With r2SCAN+rVV10, we obtain for the etch step (*Si)2SiCl2 → the surface without it + SiCl2(g) (SiCl2 leaving; once the site has reacted with 1 HCl) on Si(111) capped by a monolayer of H, one on each topmost Si (1.15 nm² slab cell) (remark: the saddle may be that of another motion) a Si-Si distance at the transition state (a bond that the reaction breaks, shorter of two) of 4.77 Å, a Si-Si distance at the transition state (a bond that the reaction breaks, longer of two) of 5.43 Å and a lower bound on the imaginary frequency of the transition state of 29 cm⁻¹.